Calculated properties

Hf3ZrO8 [Amm2], +0.8% (100) biaxial strain | DFT-r2SCAN | atomic volume: 11.1 Å3/atom
AlGaSe2Te [R3m] | DFT (LDA) | atomic volume: 22.9 Å3/atom
wurtzite gallium(III) antimonide, +2.4% uniaxial deformation along [11-20] | DFT-r2SCAN | atomic volume: 29.2 Å3/atom
C2Si3 [R3m] | DFT-PBEsol | atomic volume: 11.8 Å3/atom